Simulation summary

Within HSE06 on r2SCAN+rVV10 geometries, γ-InSe (R3m) with As on 6.25% of the Se sites (1.1×10²¹ cm⁻³) (bulk layered crystal, periodic array of neutral dopants, site beside 3 In (in its layer's lower half, along z), at the undoped r2SCAN+rVV10 lattice, site symmetry 3m, no spin-orbit coupling) (remark: this method missed its lab check; another form is close in energy, and other methods may prefer it) is found to have a calculated change in the band gap on doping (between the host-like band edges) of -0.233 eV.
An In atom (bonded to 6 O; 3.07 Å from the defect) at an O vacancy holding two H (charge 0; as two H on metals; the missing O was bonded to 3 In; nearest metals In at 1.8 Å, In at 2.3 Å, In at 2.4 Å, In at 3.1 Å and In at 3.3 Å) in amorphous oxide of In and Zn in the atomic ratio 5:1 was studied in LAK on r2SCAN geometries (remark: such values missed their lab check, which had only other elements; a learned potential made the glass), where its quadrupole coupling C_Q of ¹¹⁵In equals -150 MHz.
the reaction AlH3(N(CH3)3)* → AlH3* + N(CH3)3* on Al-terminated RuAl(100) precovered with 22.3 Ru per nm² (lateral cell area: 1.07 nm²) was studied in harmonic transition-state theory on r2SCAN+rVV10//rev-vdW-DF2 (remark: the same calculation in rev-vdW-DF2 missed its lab check on clean surfaces' barriers; the layer has a lower arrangement that the search missed; the program warned about an electronic state; the layer is metastable; may be too fast, as any rise to the separated fragments isn't counted), where its log10 of the reaction probability per collision from the gas (300 °C) equals 0.0.
Within PBEsol on r2SCAN geometries, solute Sb atoms in Zr (P6$_3$/mmc) (remark: the same calculation in r2SCAN missed its lab check on differences between solutes) is found to have an equilibrium activation energy of diffusion by vacancies, from its most stable site of 3.04 eV.
Within HISS, F on O's site in Si2N2O (Cmc21) (net spin 1 μB at charge 0 and 0 μB at charge -1, in a metastable form at charge -1) (remark: one charge is never the lowest (negative U); such values missed their lab check) is found to have a vertical emission energy if radiative (electron capture at charge 0) of 0.69 eV, a vertical photoionization energy (electron release from charge -1) of 3.71 eV, a vertical emission energy if radiative (hole capture at charge -1) of 3.72 eV and a vertical photoionization energy (hole release from charge 0) of 6.74 eV.
The recoil ejection of Cl from the surface of initially bare cubic TaN(100), then modified (added Cl: 5.2 per nm²) (Cl recoil perpendicular to and away from the surface, outermost site, 1 Cl–Ta surface bond, cell area 0.77 nm², 0 K) was studied in r2SCAN (remark: not checked against measurements; r2SCAN probably overstates the slab's magnetism), where its frozen-atom removal energy (to take neutral Cl far away with every atom frozen) equals 4.43 eV.
Within r2SCAN+rVV10, an isolated cobalt adatom on the (111) surface of silver subjected to 3% tensile biaxial strain is found to have a distance to the nearest Ag atom (at its lowest site) of 2.56 Å, a height above the clean surface's outermost atom (at its lowest site) of 1.82 Å, a Bader charge (at its lowest site) of 0.19 e, a magnitude of its Hirshfeld spin moment (at its lowest site) of 2.16 μB and an energy in the hcp hollow less that in the fcc hollow of 0.002 eV.
The pair of substitutional Ge on the Si site and off-centre substitutional O on the Ni site in NiSi (Pnma) (MnP-type, supercell with 96 lattice sites) was studied in r2SCAN (remark: not checked against measurements; may include binding to the vacancy beside O; only an order of magnitude, with no vibrational entropy), where its log10 of the equilibrium pairing constant (the pairs' concentration over the product of the lone atoms', all per host atom, in dilute solution at 100 °C) equals 4.1 and its log10 of the equilibrium pairing constant (the pairs' concentration over the product of the lone atoms', all per host atom, in dilute solution at 400 °C) equals 2.5.
Within PBEsol, the band of the Hf-Cl stretch of Cl bonded to Hf (one mode per cell) at the reacting site after the step Zr-O-H* + HfCl4 → Zr-O-HfCl3* + HCl (earlier: ZrCl4 binds at O-H and loses Cl as HCl, then H2O replaces the grafted group's Cl with OH, releasing HCl (three times)) on α-cristobalite SiO2(101) with 4.9 single silanols per nm² (1.6 nm² cell) (remark: such values missed their lab check in r2SCAN+rVV10; the product may have lower forms; less sure, as it couples to atoms that were held) is found to have a harmonic wavenumber of 323 cm-1.
Within r2SCAN with half a core hole, an O atom (of a hydroxyl; neighbours In at 2.10 Å (which has 5 O), In at 2.27 Å (6 O); H at 0.981 Å; 0.98 Å from the defect) at interstitial H (charge +1; as a hydroxyl; nearest metals In at 2.6 Å, In at 2.6 Å, In at 2.6 Å, In at 2.7 Å and In at 2.8 Å) in a-In$_2$O$_3$ (1 eV broadening, energies calibrated against the measured ZnO peak) (remark: not checked against measurements; a learned potential made the glass) is found to have a peak cross-section of the O K-edge absorption (1st of 4 peaks) of 0.59 Mb, a peak cross-section of the O K-edge absorption (2nd of 4 peaks) of 1.16 Mb, a peak cross-section of the O K-edge absorption (3rd of 4 peaks) of 1.06 Mb and a peak cross-section of the O K-edge absorption (4th of 4 peaks) of 0.43 Mb.
The band of the skeletal bend at Ge bonded to three Ge and N (one mode per cell) at the reacting site after the step Hf(NEtMe)4 → Hf(NEtMe)3* + NEtMe* on bare buckled-dimer Ge(100)-p(2×2) surface (A$_{cell}$ = 1.3 nm²) was studied in r2SCAN+rVV10 (remark: the product may have lower forms), where its share of the named motion in the band equals 26 %.
Within HSE06 on r2SCAN+rVV10 geometries, tin-doped HfO$_2$ in the polar Pca2_1 phase, Sn on 6.25% of cation sites ((001) film with ε$_{xx}$ = ε$_{yy}$ = +2% in the film plane, one Hf$_{30}$Sn$_2$O$_{64}$ SQS supercell, homogeneous reversal, former spacer layers carrying the polarization afterwards and former polar layers acting as spacers) (remark: not checked against measurements; the path passes a structure below both polar states; may be too low, as this method's own top may lie elsewhere) is found to have a switching barrier of 5.0 meV per formula unit.
Within rev-vdW-DF2, the reaction Hf(CH2)(CH3)Cp2* → Hf(CH3)Cp2* + CH2* on Hf/N-terminated HfN(100) (remark: this method puts whole depositions too far uphill) is found to have a reaction energy (each species adsorbed separately) of 0.34 eV.
Within PBEsol on HSE06 geometries, interstitial Si in 3C-SiC (F-43m) (3C polytype, charge +2, spin 1, about C3v symmetry, nucleus: C with 4 Si at 1.87 to 1.91 Å, 4.74 Å from the atom with the most spin, mean of 6 alike) (remark: the ground state is unsure; the cell is far too small for this state) is found to have an isotropic ¹³C hyperfine coupling a of 9.09 MHz, an axial ¹³C hyperfine coupling b (A∥ = a + 2b) of 0.03 MHz and a net spin on the atom (in its Voronoi cell) of 0.006 electrons.
Within PBEsol ΔSCF on r2SCAN+rVV10 geometries, a surface O atom (bonded to H and 2 Mo; donating an H bond to O; 0.5 Å above the adsorbate-free surface's top heavy atom) beside reacted 2,2,6,6-tetramethyl-3,5-heptanedione (enol) (split into C11H19O2 (on Mo) and H (on O)) on Mo(110)-(2×1) with 0.5 ML of O in threefold hollow sites (adsorbed at a surface density of 0.55 × 10¹⁴ per cm²) (remark: its lab check passed, but had no case like this; other products may be lower) is found to have a core-level O 1s binding energy (from the Fermi level, calibrated to one measured line) of 531.42 eV.
hexafluoroacetylacetone (enol) adsorbed on fluorinated bixbyite Y2O3(111), with 3.1 bridging F per nm² (molecular adsorption, coverage 0.52 nm⁻²) was studied in ωB97M-V//r2SCAN+rVV10 (remark: not checked against measurements; at best metastable, as a reacted form is lower in r2SCAN+rVV10), where its adsorption energy (negative if bound) equals -2.78 eV.